Simulation summary

When a surface Mg atom (bonded to 5 O, and to N of the adsorbate; 0.1 Å above the adsorbate-free surface's top heavy atom; one of 2 alike) beside intact adsorbed N2H4 on bare MgO(100) (coverage 0.71 per nm²) is calculated with PBEsol ΔSCF on r2SCAN+rVV10 geometries (remark: its calibration, in a metal, may not carry over), the core-level Mg 2p3/2 binding energy (from the vacuum level of the adsorbate-free surface, calibrated to one measured line) is 53.62 eV.